{"formula": "ZrO2 in the polar orthorhombic (Pca2₁) phase with anion-site N (3.12%) and compensating vacancies on 1.56% of the O sites", "case": "(001) film at +2% biaxial strain, Zr32O61N2 cell, lowest unconstrained path found for polarization reversal in 32 formula units", "xc": "PBEsol", "remark": "not checked against measurements; the path passes a structure below both polar states", "energy barrier for polarization reversal [meV per formula unit]": 15.1}
{"formula": "V diffusing along the (10-12)[1-210] STGB of hcp Ru", "xc": "PBEsol", "remark": "the same calculation in r2SCAN missed its lab check", "segregation energy relative to the most stable site in bulk Ru (negative = favourable) [eV]": -0.42}
{"formula": "monoclinic zirconium oxide", "sg": "P21/c, #14", "case": "C_O-Mg_Zr complex, global-minimum configuration found for each charge state", "xc": "HSE06", "remark": "its two charges lie on unlike sites or axes; not checked against measurements", "transition level ε(0/2+) measured from the VBM [eV]": 3.59, "dε(+2/0)/dP, referenced to the VBM [meV/GPa]": -2, "rate of change with pressure of EC − ET for the (+2/0) level [meV/GPa]": -2}
{"formula": "Ta2C (ditantalum carbide)", "sg": "P-3m1, #164", "case": "point defect Cr_i", "xc": "RPBE on r2SCAN geometries", "remark": "not checked against measurements", "E_sol(Cr) vs. bulk Cr [eV]": 4.95}
{"formula": "thermal ALD of rhodium on Rh(111) with [RhCl(PF3)2]2 as the precursor and HCOOH as the co-reactant", "case": "doses: 10 Pa for 2 s then 100 Pa for 10 s, with 5 s purges", "xc": "a mean-field microkinetic model on rev-vdW-DF2 (worse than guessing on published processes)", "remark": "this model missed its lab check; self-limited growth, with solid Rh2P favoured; not yet steady", "net per-cycle Rh growth at 300 °C [atoms/nm²]": 3.4}
{"formula": "O interstitial near the interfaces of a HfO2/SiO2/Si(110) gate stack", "case": "1.6 Å into the amorphous HfO2 from interface 3, the second interface of SiO2 with HfO2, bonded to 2 Hf + 1 O at charge 0, bonded to 3 Hf at charge -2", "xc": "HSE06", "remark": "one site in one model; its depth differs with its charge", "total spin magnetic moment (q = -1) [μ_B]": 1, "shortest interatomic distance from the O atom to a bonded neighbour, Hf, charge state -1 [Å]": 2.084, "net atomic charge on the O atom from IAO population analysis, charge state -1 [e]": -0.49, "Hirshfeld spin moment of the O atom carrying the most spin, charge state -1 [μ_B]": 0.77}
{"formula": "Ga substituting for one Si atom at a depth of 1.6 Å in Ni/Si-terminated NiSi(010)", "case": "lattice parameters b < a < c", "xc": "rev-vdW-DF2", "vertical position of Ga above the clean surface's outermost atoms [Å]": -1.62, "off-site displacement of Ga [Å]": 0.08, "distance between Ga and the closest Ni atom [Å]": 2.36, "distance between Ga and the closest Si atom [Å]": 2.64, "Ga Bader charge [e]": 0.42, "largest shift in a host atom's position [Å]": 0.16}
{"formula": "4H-SiC", "sg": "P63mc", "case": "Mg on Si's site next to P on C's site, in its lowest form at each charge", "xc": "DD-r2SCAN", "remark": "not checked against measurements", "lowest principal value of the force dipole tensor at defect charge q = 0 (positive when it dilates the crystal) [eV]": 18.1, "intermediate principal elastic dipole component, charge 0 (sign convention: positive = expansive) [eV]": 27.7, "P1 in the 0 charge state (elastic dipole principal values ordered P1 ≥ P2 ≥ P3, positive for dilatation of the crystal) [eV]": 31.7}
{"formula": "Ga-Zn-O in the amorphous phase (Ga:Zn at. ratio 1:1)", "case": "Ga atom (bonded to 5 O; 3.95 Å from the defect) at an O vacancy holding one H (charge +1; as H on metal; the missing O was bonded to 1 Ga and 3 Zn; nearest metals Zn at 2.0 Å, Zn at 2.0 Å, Ga at 2.1 Å, Zn at 2.1 Å and Ga at 3.2 Å)", "xc": "HSE06 on r2SCAN geometries", "remark": "such values missed their lab check; a learned potential made the glass", "gallium-71 quadrupolar coupling C_Q [MHz]": 11.7}
{"formula": "(0001) surface of α-quartz SiO2 with 9.7 F per nm², then 4.2 HF per nm² adsorbed", "case": "removal of one surface atom as SiF4(g), surface area of 1.44 nm² per cell", "xc": "RPBE//r2SCAN+rVV10", "remark": "not checked against measurements; a rebuilt layer, which a real surface needn't reach; an upper bound", "energy required for removal at the least strongly held site found, any ligands being taken from the surface [eV]": 0.17}
{"formula": "a shorted capacitor of polar (Pca21) Hf0.5Zr0.5O2 (111) between Rh(111) electrodes", "case": "6 cation planes thick, ordered alloy, fcc Rh strained to fit the film, abrupt single-domain model, polarization counted from cubic fluorite, with 1/2 F added for each outermost cation at its top interface, polarized away from the top interface, planes counted from the interface that the polarization points away from", "xc": "r2SCAN+rVV10", "remark": "not checked against measurements", "average cation Bader charge in cation layer 1 [e]": 2.67, "average cation Bader charge in cation layer 2 [e]": 2.67, "average cation Bader charge in cation layer 3 [e]": 2.67, "average cation Bader charge in cation layer 4 [e]": 2.67, "average cation Bader charge in cation layer 5 [e]": 2.67, "average cation Bader charge in cation layer 6 [e]": 2.54}
{"formula": "thermal ALD of TiN on N/Ti-terminated TiN(100) from Ti(CH3)2Cp2, then H2, then NH3", "case": "doses: 10 Pa for 2 s then 100 Pa for 10 s then 100 Pa for 10 s, with 5 s purges", "xc": "a mean-field microkinetic model on r2SCAN+rVV10//rev-vdW-DF2 (worse than guessing on published processes)", "remark": "this model missed its lab check; the model lacks some of a nitride's states, so a lack of growth may be false; the model has no sink for the precursor's carbon, so any that stays limits growth", "minimum temperature of the ALD window, scanned from 50 to 400 °C [°C]": 325}